| Crystal | Space group | Case | Functional | Remark | Result |
|---|---|---|---|---|---|
| chlorinated α-Al2O3(0001), with 5.1 terminal Cl and 5.1 bridging OH per nm² | - | surface O atom (bonded to 3 Al; 2.8 Å below the surface's top heavy atom; one of 14 alike) | r²SCAN on r²SCAN+rVV10 geometries | - | Bader atomic charge q(O) in the electronic ground state -1.65 e; final-state partial charge on O from Bader analysis, including the charge of the core hole -0.93 e |
| perovskite SrTiO<sub>3</sub> with 1 La_Sr and 1 Li_Sr substitutions in 8 formula units | - | lowest arrangement found, stress-free, space group Amm2, pseudocubic axes a ≤ b ≤ c | LDA | not checked against measurements | lattice parameter along the a axis 3.816 angstrom; length of lattice vector b 3.865 angstrom; unit cell parameter c 3.865 angstrom; V/f.u. 57.00 Å3; average inter-octahedral bond angle at the shared anions 166.0 deg; largest absolute difference between a cell angle and 90° 0.6 deg |
| aqueous conversion of [TaO(C2HO4)(C2O4)(H2O)2] (pentagonal bipyramidal, singlet, ligand bound by 4 carboxyl O, protonated at carboxyl O) to [Ta(C2O4)2(OH)(H2O)2] (capped octahedral, singlet, ligand bound by 4 carboxyl O) | - | balanced by liquid water; ligand, in any protonation state: oxalate | ωB97M-V/SMD//B3LYP-D4 with 12 explicit outer waters and a learned potential's vibrations | not checked against measurements; unsure by about 10 kJ/mol | standard free energy change ΔG° at 25 °C 13.0 kJ/mol |
| indium monoarsenide | - | O interstitial defect, with the pure elements as reservoirs | HSE06 | a lower state may be missing; not checked against measurements | formation energy (E<sub>F</sub> = E<sub>g</sub>/2) -0.48 eV; lowest-formation-energy charge state at midgap 0.00 e; defect formation energy at the valence band maximum (q = 0) -0.48 eV |
| rutile TiO<sub>2</sub> supercell (8 formula units) with 2 La substituting for Ti and 2 F for O | - | lowest arrangement found, stress-free, space group P1, the ideal rutile cell's axes a ≤ b, single domain at 0 K and fixed strain | r²SCAN+rVV10 with PBEsol's Born charges and ε∞ | this method missed its lab check; the rutile cell is partly reconstructed; undoped rutile TiO2 comes out much too soft | directionally averaged static relative permittivity ε<sub>r</sub> 33.8; zero-frequency relative permittivity along a 26.8; b-axis static dielectric constant 27.5; c-axis static dielectric constant 47.0 |
| the aqueous cleavage of the Si-O bond of Si(OSiH3)2(OH)-OSiH3 (a cluster model of SiO2) by water (helped by H2SO4) | - | 3 further explicit waters, etchant at 1 mol/L, its parts already together, associative path | ωB97M-V/C-PCM//B3LYP-D4 | this method missed its lab check; the change with temperature is unreliable | log10 of the per-bond transition state theory rate in s⁻¹ at 80 °C with 1 M preformed etchant complex 0.5; log10 of the per-bond transition state theory rate in s⁻¹ at 160 °C with 1 M preformed etchant complex 0.8 |
| O vacancy in amorphous In–Ga–O with a cation ratio In:Ga of 1:5 | - | 180-atom sample no. 3 | HSE06 (relaxed in HSE06) + transition-state theory with r²SCAN prefactors | a learned potential made the glass; not checked against measurements; corrected for the glass's own relaxation | activation energy for defect diffusion (charge +2, 100–400 °C) 1.84 eV; log10 of the diffusion pre-exponential factor D<sub>0</sub> in cm²/s, charge state +2, 100 to 400 °C -1.5 |
| reaction Ru(dmbd)(CO)3(g) + 6 (CH3)2NNH2(g) → Ru(s) + 6 CH3NCH2(g) + 6 HCN(g) + 3 CO(g) + 11 H2(g) | - | dmbd: 2,3-dimethylbutadiene | optB88-vdW//rev-vdW-DF2 | this method missed its lab check, putting depositions too far uphill | reaction energy without zero-point or thermal corrections 13.64 eV; reaction free energy at 200 °C with each gas at 1 bar -2.67 eV; reaction free energy at 300 °C with each gas at 1 bar -5.39 eV; reaction free energy at 400 °C with each gas at 1 bar -8.13 eV |
| free pair of neutral rubidium and xenon atoms | - | lowest electronic state found, classical scattering by the repulsive part of the potential, by centre-of-mass energy | scalar-relativistic Hartree-Fock | not checked against measurements | MTCS at 100 eV 6.38 Å²; MTCS at 300 eV 3.66 Å²; MTCS at 1000 eV 1.91 Å²; MTCS at 3000 eV 0.995 Å² |
| gas-phase electron–HfCl<sub>3</sub>Br collision process yielding the HfCl<sub>2</sub>Br⁺ fragment ion, a neutral Cl atom and 2 free electrons | - | - | PBE0-D3(BJ)//ωB97X-D3(BJ) | not checked against measurements | minimum energy thermochemically required for the reaction at 0 K 12.86 eV |
| α-cristobalite SiO2(101) with 4.9 single silanols per nm² | - | reaction O-H* + SiHCl3 → O-SiCl3* + H2 (first ligand exchange), 1.63 nm² cell | transition-state theory on rev-vdW-DF2//r²SCAN+rVV10 | r2SCAN+rVV10 missed its lab check on barriers | log_10 r for barrier crossing from the gas phase (r in s⁻¹ per unoccupied site, p = 1 Torr, T = 100 °C) -13.0; log_10 r for barrier crossing from the gas phase (r in s⁻¹ per unoccupied site, p = 1 Torr, T = 200 °C) -10.1; log_10 r for barrier crossing from the gas phase (r in s⁻¹ per unoccupied site, p = 1 Torr, T = 300 °C) -8.2; log_10 r for barrier crossing from the gas phase (r in s⁻¹ per unoccupied site, p = 1 Torr, T = 400 °C) -6.8; common logarithm of the rate coefficient in s⁻¹ for reaction from the adsorbed state at T = 100 °C -6.5; common logarithm of the rate coefficient in s⁻¹ for reaction from the adsorbed state at T = 200 °C -2.6 |
| solid Al2(OtBu)6 | - | molecular crystal, space group P-1, 1 formula unit per primitive cell, hypothetical packing copied from the In analogue, an ordered model of a disordered crystal | rev-vdW-DF2 | - | mass per unit volume 1.096 g/cm³; lowest optical phonon frequency at Γ 37 cm⁻¹ |
| Sn on free-standing graphene with a quadruple vacancy formed by removing one C and its three nearest neighbours | - | where it lands, in a periodic sheet of 68 atoms | r²SCAN+rVV10 | - | φ on the metal-atom side 4.63 eV |
| Au<sub>2</sub>Nb | P6/mmm, no. 191 | r2SCAN structure | PBEsol | the lattice has imaginary phonons at 295 K in one or more functionals | product of bulk resistivity and electron mean free path for current along a, with constant mean free path 29.6 ×10⁻¹⁶ Ω m²; (ρ₀λ)_c, constant mean free path 9.17 ×10⁻¹⁶ Ω m²; constant-mean-free-path ρλ (harmonic mean over the three principal axes) 17.0 ×10⁻¹⁶ Ω m² |
| SiH2(NEt2)2 adsorbed on fluorinated monoclinic HfO2(-111), with 18.3 F per nm² | - | coverage 0.57 per nm², intact | ωB97M-V//r²SCAN+rVV10 | not checked against measurements; the surface is metastable, as it has a lower form; a bond of the surface opens | E<sub>ad</sub> (negative values indicate attraction to the surface) -1.33 eV |
| homonuclear pair of neutral strontium atoms in isolation | - | lowest electronic state found, relative to the separate atoms | scalar-relativistic MP2 | not checked against measurements | interatomic potential at 1 Å 209.1 eV; interatomic potential at 1.1 Å 144.7 eV; interatomic potential at 1.2 Å 101.8 eV; interatomic potential at 1.3 Å 71.66 eV; interatomic potential at 1.4 Å 51.37 eV; interatomic potential at 1.5 Å 37.52 eV |